| crystal | symmetry | theory | remark | volume [Å³ per atom] |
|---|---|---|---|---|
| Ti4Co2Al3Ga3 | I4/mmm | HSE06 | doubtful | 15 |
| indium gallium antimonide (InGaSb2) | P-4m2 | PBEsol | - | 32 |